- Pb4SnSeTe4 (I4/mmm): r2SCAN hole eff. mass (directional harmonic avg.) 0.112 m_e, median of the energy distribution of optical transitions 2.254 eV
- Bi4CsK2RbSr4 (#107), +0.8% biaxial strain in the (001) plane: PBEsol hole eff. mass (directional harmonic avg.) 0.682 m_e, median of the energy distribution of optical transitions 2.823 eV, strain-induced change in total energy 0.336 meV atom⁻¹, mean in-plane stress σ_∥ (positive = tensile) 0.159 GPa
- HP1-SiS2 (P21/c): rev-vdW-DF2 hole eff. mass (directional harmonic avg.) 1.413 m_e
- BaLaO6SrTa (#8), +1.5% uniaxial strain along [001]: HSE06 (remark: doubtful) hole eff. mass (directional harmonic avg.) 2.867 m_e
- germanium ditelluride (#92): r2SCAN hole eff. mass (directional harmonic avg.) 0.388 m_e
- ScGaV2O8 (P-1): r2SCAN hole eff. mass (directional harmonic avg.) 2.481 m_e
- Cu2K2STe (#38): MGGAC (remark: doubtful) hole eff. mass (directional harmonic avg.) 0.655 m_e
- 2H-strontium nickelate, +3% uniaxial strain along [1-100], other dimensions held: r2SCAN+rVV10 (remark: doubtful) hole eff. mass (directional harmonic avg.) 3.837 m_e
- cadmium iodide CdI3 (#5): mBEEF hole eff. mass (directional harmonic avg.) 1.622 m_e, median of the energy distribution of optical transitions 5.324 eV
- Ag3GeF7 (R3m), +3% uniaxial strain along [11-20]: r2SCAN (remark: doubtful) hole eff. mass (directional harmonic avg.) 6.253 m_e
- Br2Cl4SeTl2 (#139), +1.5% biaxial strain in the (001) plane: r2SCAN hole eff. mass (directional harmonic avg.) 2.174 m_e, strain-induced change in total energy 0.838 meV atom⁻¹, mean in-plane stress σ_∥ (positive = tensile) 0.367 GPa
- Rb4Te3Se (Pm), +3% biaxial strain in the (001) plane, other dimensions held: rMS-RPBEl hole eff. mass (directional harmonic avg.) 0.823 m_e
- Au2HgSeSiTe3 (#1), on the lattice of Ag2HgSiSeTe3: PBEsol (remark: doubtful: the gap is so narrow that the bands may be inverted) hole eff. mass (directional harmonic avg.) 0.429 m_e
- Ge3Os4Si3 (#21): LDA hole eff. mass (directional harmonic avg.) 0.256 m_e
- C12H16Cl4N2O6Pt (#2), at 8 GPa: LDA hole eff. mass (directional harmonic avg.) 1.167 m_e
- H2HfS2 (#12): TASK (remark: doubtful) hole eff. mass (directional harmonic avg.) 0.440 m_e